Simulation summary

| compound | space group | system | measured | theory | calculated band gap [eV] |
|---|---|---|---|---|---|
| N3Nb2Ti | C2/c, No. 15 | - | - | DFT-r2SCAN | 0.0 |
| In2SSe | - | nanosheet, in-plane strain: +1.5%, biaxial | - | DFT-PBE | 1.2 |
| cubic perovskite CsCaF3 | Pm-3m | +3.38% shear strain between [110] and [001] | - | GW (G0W0 from PBE) | 10.5 |
| Al4CuRh | Cmmm, No. 65 | under an applied pressure of 10 GPa | - | DFT-PBE | 0.0 |
| Br6Cs2PbSn | P4/mmm, No. 123 | P4/mmm ordering, 67% unlike pairs | - | HSEsol | 1.5 |
| Bi4SSe | P-3m1, No. 164 | - | - | vdW-DF | 0.0 |
| O6SnSr2Zr | P4/m, No. 83 | - | - | HSE06@PBE | 4.8 |
| KLaRu2O6 | P4/mmm | -3% biaxial strain in the (100) plane | - | DFT-PBEsol | 0.0 |
| CdMnCl4 | - | sheet | - | PBE+U | 3.7 |
| LiNO3 | R-3c, No. 167 | -0.5% [11-20] uniaxial strain | - | PBE0@PBE | 6.0 |
| Mg3Zn3S5Se | P3m1 | -2.25% uniaxial strain along [11-20], other dimensions held | - | LAK | 2.8 |
| K3N | P63/mmc | - | - | DFT (LDA) | 0.0 |
| zinc-blende AlP | - | - | band gap = 2.4 eV (zincblende, indirect) | GW (G0W0 from PBE) | 2.4 |
| AlAsIn3P3 | Pmmm, No. 47 | - | - | DFT (LDA) | 0.0 |
| BaCl2 | Pnma, No. 62 | - | - | DFT (LDA) | 4.8 |
| AlB3N4 | Imm2, No. 44 | under an applied pressure of 6 GPa | - | HSE06@PBE | 4.7 |